Ag₂CdSnSe₃Te in Amm2, orthorhombic; PET-OMat-S (machine-learned potential); formation energy -0.3 eV per atom
YV₂Ru₃ in P4/mmm, tetragonal; r2SCAN; formation energy -0.3 eV per atom
CdNbPt₂ in P4/mmm, tetragonal; RPA@r2SCAN; formation energy -0.6 eV per atom
Pb₄Cu₄TeSSe₄ in P1̄, triclinic; MACE-MPA-0 (machine-learned potential); formation energy -0.3 eV per atom
K₂SnHfSe₄ in Imma, orthorhombic; PBEsol; formation energy -1.1 eV per atom
Ni₂HgGa in P4₂/mmc, tetragonal; SevenNet-0 (machine-learned potential); formation energy -0.1 eV per atom
CaPdGa in P2₁/c, monoclinic; GAM (remark: doubtful: it includes the strain energy of another functional's geometry); formation energy -0.5 eV per atom
CoCuSn₆ in R3̄, rhombohedral; HSE06; formation energy 0.2 eV per atom
FeCoGa in P3m1, trigonal; LDA; formation energy -0.2 eV per atom
Ru₃PtNiAl₅ in P4mm, tetragonal; PBEsol; formation energy -0.8 eV per atom
Na4Au2I5Cl in C2/m; HSE06; formation energy -1.0 eV per atom
Sr₄Cu₄TeSSe₄ in P1̄, triclinic; MACE-MPA-0 (machine-learned potential); formation energy -1.1 eV per atom
Cu4AlGa in Pmmm; HSE06; formation energy -0.2 eV per atom
Ti4CrCN4 in I4mm; PBEsol; formation energy -1.5 eV per atom
dihafnium selenide in P6₃/mmc, hexagonal; optPBE-vdW; formation energy -0.8 eV per atom
Co₄PtPd₂Ni₃ in P4mm, tetragonal; LDA (remark: doubtful: it includes the strain energy of another functional's geometry); formation energy 0.1 eV per atom
TaW₂S₄Se₂ in Cm, monoclinic; r2SCAN+D3(BJ) (remark: doubtful: it includes the strain energy of another functional's geometry); formation energy -0.9 eV per atom
ordered Hf₀.₆Zr₀.₄N in C2/m, monoclinic; LAK (remark: doubtful: it includes the strain energy of another functional's geometry); formation energy -1.8 eV per atom
Rb3NbO4 in I-42m; HSE06; formation energy -2.2 eV per atom
C₁₂H₁₀Se₂ in P2₁/c, monoclinic; rVV10; formation energy 0.1 eV per atom
In₂LaPt in Cmcm, orthorhombic; BEEF-vdW; formation energy -0.7 eV per atom
VSn₄S₈Se₂ in P3m1, trigonal; rev-vdW-DF2; formation energy -0.5 eV per atom
Pb3ZnSSe3 in Cm; rSCAN (remark: doubtful: it includes the strain energy of another functional's geometry); formation energy -0.6 eV per atom
MgSn₂Se₃ in Immm, orthorhombic; HSE06 (remark: doubtful: it includes the strain energy of another functional's geometry); formation energy -0.7 eV per atom
V5OsSi2 in P-4m2; PBEsol; formation energy -0.6 eV per atom
NaCrTe₂ in R3̄m, rhombohedral; LDA (remark: doubtful: it includes the strain energy of another functional's geometry); formation energy -0.1 eV per atom
Nb5MnAu4 in P4/mmm; HSE06; formation energy 0.1 eV per atom
Ta2Nb2Ni5 in Immm; r2SCAN; formation energy -0.1 eV per atom
ZrNiGa in P63/mmc; optB88-vdW; formation energy -0.6 eV per atom
KLi₃Ta₄O₁₂ in Im3̄, cubic; r2SCAN; formation energy -2.9 eV per atom
Mg2Ga in P-62c; r2SCAN+rVV10 (remark: doubtful: it includes the strain energy of another functional's geometry); formation energy -0.1 eV per atom [experiment: formation enthalpy -35.1 kJ/mol (referred to solid Mg and solid Ga)]
TiNi₂Al in Fm3̄m, cubic; PBEsol; formation energy -0.6 eV per atom